Simulation summary

Within PBEsol, Ni4Co5Ir (P3m1, No. 156) (remark: doubtful) is found to have a N(E) within ~0.4 eV of EF of 1.197 states/eV per atom and a near-EF spin polarization of -48.98 %.
Mo4Co3NiGe4 (Pm) was studied in r²SCAN, where its N(E) within ~0.4 eV of EF equals 0.842 states/eV per atom and its excess enthalpy over a mechanical mixture of Pnma MoCoGe and Pnma MoNiGe equals 6.494 meV/atom.